Computed values

We ran r2SCAN on the (11-20) face of NiPtO3 (R-3) (d_slab = 5.1 Å) (remark: not the ground state) and found that its work function is 6.77 eV. When the (10-10) face of TiWP2 (P-3m1) (d_slab = 11.0 Å) is calculated with TM, the work function is 4.63 eV.